compound & symmetry & system & method & remark & result \\
\hline
Nb4GaGe & P4/mcc & (101) surface, 4.0 Å film & vdW-DF2 & doubtful: it includes the strain energy of another functional's geometry & surface energy per unit area 1.4 J m⁻² \\
NaCdSbS3 & C2/c & - & HISS & - & theoretical widest DOS gap near the Fermi level E$_F$ 2.824 eV; theoretical energy separation between the highest filled and lowest empty states 2.824 eV \\
La$_2$Au$_4$AgGa$_3$ & C222, #21 & point defect Li$_{\mathrm{Au}}$ (site 2 of 3), 1/12 substitution & r2SCAN & doubtful: the cells may differ in a second way, such as a distortion that only some of them made, so their differences needn't come from the stated change & cell length a 6.339 angstrom; cell length b 6.341 angstrom; lattice parameter c 10.57 angstrom; ⟨d$_{NN}$⟩ (dopant site, 4-fold coordination) 2.627 angstrom; relative change in volume per atom -0.371 % \\
ordered In$_{0.8}$Al$_{0.2}$N & I$\bar{4}$m2, #119 & - & TASK & - & orientationally averaged effective hole mass (harmonic average) 0.271 mₑ \\
ordered Mg$_{0.4}$Cd$_{0.6}$Te (100) surface & C2, #5 & 15.3-Å-thick slab & r2SCAN & - & surface energy per unit area 0.6 J m⁻² \\
W$_2$FeB$_2$ & P4/mbm, #127 & - & LDA & - & electronic density of states near the Fermi level (within about 0.4 eV) 0.569 states/eV per atom; spin polarization ratio near the Fermi energy -37.73 %; max. atomic spin moment m$_s$ 1.383 Bohr magnetons \\
ZrTaCo$_4$ & F$\bar{4}$3m, #216 & - & BEEF-vdW & doubtful: the average over energy may be far from the value at the Fermi level itself, and can even change the other way & electronic density of states near the Fermi level (within about 0.4 eV) 1.419 states/eV per atom \\
SrZnGa & Imm2, #44 & - & PBEsol & - & bulk modulus 46 GPa \\
Rh$_5$PdSe$_8$ & I$\bar{4}$m2, #119 & point defect Se$_{\mathrm{Rh}}^{0}$ (6-fold site), supercell of 28 atoms & PBEsol & - & electronic density of states near the Fermi level (within about 0.4 eV) 0.491 states/eV per atom \\
CaLa2Ni2 & Cmmm & (100) surface, 4.1 Å film & HSE06 & - & E$_{vac}$ − E$_F$ 2.1 eV \\
V2CrMo3Mn6 & I4mm & - & PBEsol & - & electronic density of states near the Fermi level (within about 0.4 eV) 1.085 states/eV per atom; formation energy referenced to the P4/mmm phases of VCr$_2$Mn$_3$ and VMo$_2$Mn$_3$ 0.331 meV atom⁻¹ \\
LaCuAlSi$_2$ (100) surface & I$\bar{4}$m2, #119 & 6.1-Å-thick slab & WC & doubtful: it includes the strain energy of another functional's geometry & surface energy per unit area 1.3 J m⁻² \\